Na substituting for K in KCNSe (space group P21/c) (1 in 8) was studied in r2SCAN+D3(BJ) (remark: doubtful: the cell isn't fully relaxed), where its substitution energy equals 0.41 eV.
Sb substituting for Ge (site 4 of 4) in Sn5Ge7 (space group P-4m2) (1 in 14) was studied in HSEsol, where its density of states within about 0.4 eV of the Fermi level equals 0.194 states/eV per atom.
A neutral Al-on-Ga antisite defect (next to 1 As and 3 P) in Ga3Al4P6As (space group R3m) (supercell size: 42 atoms, reference: pure elements) was studied in optPBE-vdW (remark: doubtful: it includes the strain energy of another functional's geometry), where its defect formation energy equals -0.56 eV.
Within DFT-r2SCAN, Al4SnSiSe2 (space group I-4) is found to have a mean electron mass of 0.36 m_e.
Within DFT-HSE06, Ir replacing Mg in wurtzite magnesium telluride (Ir doping level: 4.17%) is found to have a calculated widest gap near the Fermi level of 1.764 eV, a calculated gap between filled and empty levels of 1.764 eV, a net spin moment of the cell of 3 μB and a largest spin moment on one atom of 1.684 μB. Measurements on undoped MgTe (β, wurtzite, P63mc) find a band gap of 3.49 eV (direct).
Within DFT-r2SCAN, GaAl4PSb4(100) surface (space group Imm2) (8.5 Å thick film) is found to have a surface energy of 0.63 J/m2.
Within vdW-DF2, a nanosheet of La2SeF2Cl2 (space group R-3m) (2-layer) is found to have a hole mass (harmonic mean over directions) of 0.715 m_e.
Within DFT-PBEsol, Ga2BP3 (space group Cm) is found to have a mean electron mass of 0.31 m_e.